{"compound": "scheelite-type HfGeO₄", "system": "uniaxial strain ∥ [100]: -1.5%, transverse dimensions constant", "method": "RPBE", "remark": "doubtful", "hole eff. mass (directional harmonic avg.) [mₑ]": 1.384}